Calculated properties

Formula & Symmetry & Case & Functional & Remark & Result \\
\hline
CoCrS2Br2 & P21/m & two-dimensional crystal, 2 monolayers & HSE03 & - & total magnetic moment per atom 0.50 Bohr magnetons per atom \\
alpha-dimagnesium tricarbide & - & - & hybrid DFT (HSE06) & - & theoretical smallest direct gap 3.535 eV \\
PdIn & P213 & (001) surface, 5.2 Å film & DFT (PBEsol) & - & E_vac − E_F 4.49 eV \\
Y2Cu2Ga & Cmmm & (1 1 0)-oriented surface, 3.9 Å thick film & hybrid DFT (HSE06) & doubtful: it includes the strain energy of another functional's geometry & surface energy σ 1.32 J m⁻² \\